{"formula": "an O vacancy holding one H in amorphous In-Zn oxide (In:Zn = 1:1)", "case": "15 sampled sites that can trap electrons, Fermi level at the conduction band minimum", "xc": "DD-PBE0", "remark": "a learned potential made the glass; not checked against measurements", "site fraction with stable q = +1 [%]": 100}
{"formula": "Σ3 (111)[1-10] symmetric tilt grain boundary of CsCl-structured RuAl with N in interstitial sites", "case": "segregant areal density 6.49 nm^-2", "xc": "LAK + Landauer transport", "remark": "the same calculation in r2SCAN missed its lab check on pure metals' clean boundaries; the solute hardly binds there; the solute's site lies off the boundary plane; the functionals differ widely on the added resistance; may not be converged", "segregation-induced change in GB specific resistance [fΩ m²]": 0.47, "resistance–area product (RA) [fΩ m²]": 2.00, "average reflection probability R [%]": 73.4, "Landauer–Büttiker conductance per unit area [×10¹⁵ S/m²]": 0.3680}
{"formula": "bcc W(110)/hcp Ti(0001) (4 ML)/bcc W(110) junction", "case": "bottom → top, 15:14:15 surface cells, ε_max = 1.3%, close-packed rows ∥", "xc": "r2SCAN", "remark": "an idealized interface", "vertical distance between the facing atomic planes of Ti and the W below it [Å]": 2.29, "shortest distance from atoms of the lower W slab to atoms of the Ti layer [Å]": 2.68}
{"formula": "tantalum cluster (n = 4) on a bare alpha-phase Al2O3(0001) substrate", "case": "adsorbed without reacting with the surface", "xc": "rev-vdW-DF2", "remark": "the same calculation in r2SCAN+rVV10 missed its lab check; the flat form isn't level", "energy of the heaped or upright form less the flat-lying form [eV]": 0.56}
{"formula": "the gas-phase dissociative ionization e⁻ + InCl2(OCH2CF3) → InCl(OCH2CF3) + Cl⁺ + 2 e⁻", "xc": "r2SCAN-D4//ωB97X-D3(BJ)", "remark": "not checked against measurements", "thermochemical onset at 0 K [eV]": 16.71}
{"formula": "amorphous oxide of In and Zn in the atomic ratio 2:1", "case": "O atom (bonded to 3 In and 1 Zn; 2.95 Å from the defect) at an O vacancy holding one H (charge -1; as H on metal; the missing O was bonded to 3 In and 1 Zn; nearest metals In at 1.8 Å, In at 2.0 Å, Zn at 2.1 Å, In at 3.2 Å and In at 3.4 Å)", "xc": "HSE06 on r2SCAN geometries", "remark": "such values missed their lab check; a learned potential made the glass; it may ionize in a larger cell; metals trap two of the electrons, and in HSE06 such forms are almost never as stable as charge +1; includes a lasting rearrangement of the glass", "¹⁷O quadrupolar coupling constant C_Q [MHz]": 2.48}
{"formula": "m-ZrO2(001) on a-SiO2", "case": "mean line of the regular O atoms inside the amorphous SiO2 in a stack", "xc": "r2SCAN ΔSCF on HSE06 geometries", "remark": "one small model of the interface; includes this model's interface dipole", "shift in the oxygen 1s binding energy from its average in the interior of the monoclinic ZrO2 [eV]": 2.08}
{"formula": "amorphous InGaZnO4", "case": "one H2 molecule, at one cell's lowest site, centred 2.5 Å from the nearest atom of the undisturbed glass, closest contact H to O 2.20 Å", "xc": "r2SCAN+rVV10", "remark": "not checked against measurements; a learned potential made the glass; for the intact gas, which may also react with the glass", "binding energy of the dissolved species in the host (free gas as zero, negative if bound) [eV]": -0.11, "zero-point energy correction to the solution energy [eV]": 0.11}